Calculated properties

With DFT-r2SCAN, we obtain for the (11-20) face of 3R β-CuSCN (terminated by CuSCN over CuSCN) a tensile surface stress averaged over directions of -0.2 N/m.
Calculations on a vacancy on the aluminum sublattice in Ga3AlN4 (space group P-43m) with DFT-HSE06 yield a transition level above valence band (-2/-3) of 2.73 eV and a transition level below conduction band (-2/-3) of 0.90 eV.
Calculations on a dilute Te solute in tetragonal Fe2B (space group I4/mcm) with DFT-r2SCAN (remark: it replaces Fe; with a chemical potential of -0.19 eV for the replaced atom) yield a heat of solution from its element of 4.50 eV.
With DFT-r2SCAN, we obtain for the (110) face of GdY15O24 (space group C2) (terminated by YO2 over O, from the bulk band edges) an electron affinity of 0.65 eV.
Calculations on the (10-2) face of chondrodite Mg5Si2O8F2 (terminated by Mg over F and O) with DFT-r2SCAN yield a filled surface states above valence top of 0.26 eV, an empty surface states below conduction bottom of 1.28 eV and a tensile surface stress averaged over directions of -1.8 N/m.
With DFT-r2SCAN, we obtain for the (001) face of Co3Ga2Ge2 (space group Immm) (terminated by half a plane of Co over Ga) a surface energy of 1.71 J/m2.
With DFT-HSE06, we obtain for antisite samarium on the sodium sublattice in NaSmSe2 (space group R-3m) (remark: further charges may be stable; 4f levels left out) a transition level above valence band (+2/+1) of 2.40 eV, a transition level below conduction band (+2/+1) of 0.14 eV, a transition level above valence band (+1/0) of 2.50 eV and a transition level below conduction band (+1/0) of 0.04 eV.
With DFT-r2SCAN, we obtain for the (10-10) surface of Ba3MgSb2O9 (space group P63/mmc) (ending in half a plane of Ba2Mg2 over O, from the bulk band edges) an ionization energy of 4.62 eV.
With r2SCAN with HSE06 band edges, we obtain for In vacancy in InGaN2 (space group Pmc21) a unpaired electrons (charge +3) of 0.00, a unpaired electrons (charge +1) of 0.00, a unpaired electrons (charge 0) of 3, a unpaired electrons (charge -1) of 2 and a unpaired electrons (charge -2) of 1.
Calculations on the (60-1) face of SrBi2O4 (space group C2/m) (terminated by Bi over O (out of 4 O), half a plane of O, Bi, Sr, Bi, half a plane of O, 3 O (out of 4 O), Bi and Sr) with r2SCAN+rVV10 yield a tensile surface stress averaged over directions of 0.2 N/m.
Calculations on the La–Ni antisite pair in LaNiP (space group P63/mmc) (charge: 0) with DFT-r2SCAN yield an energy to exchange two nearby atoms of 5.83 eV.
With DFT-r2SCAN, we obtain for a self-localized electron in chalcopyrite ZnSnN2 (remark: no self-trapped carrier was found) a trapping energy of 0.00 eV.
Calculations on interstitial Sb in BaSb2O6 (space group P-31m) with DFT-HSE06 (remark: further charges may be stable) yield a transition level above valence band (+5/+3) of 1.86 eV, a transition level below conduction band (+5/+3) of 2.97 eV, a transition level above valence band (+3/+2) of 2.97 eV, a transition level below conduction band (+3/+2) of 1.86 eV, a transition level above valence band (+2/+1) of 3.14 eV and a transition level below conduction band (+2/+1) of 1.69 eV.
With DFT-HSE06, we obtain for a defect pair of a carbon dopant on an aluminum site and a zirconium dopant on an aluminum site in corundum (Al2O3) (remark: C_Al–Zr_Al(-3) has rearranged away from the named sites; the host may rearrange around C_Al–Zr_Al(-3)) a net spin moment (charge -3) of 1 μB.
Calculations on a vacancy on the germanium sublattice in Li4GeO4 (space group Cmcm) with r2SCAN with HSE06 band edges (remark: further charges may be stable) yield a unpaired electrons (charge -4) of 0.00.
With DFT-r2SCAN, we obtain for wollastonite (CaSiO3) (space group P-1) an energy above hull of 0.0 meV/atom, a cohesive energy of 6.33 eV/atom and a density of 2.91 g/cm³. As measured, CaSiO3 (P-1) has a density of 2.905 g/cm³ (wollastonite, triclinic).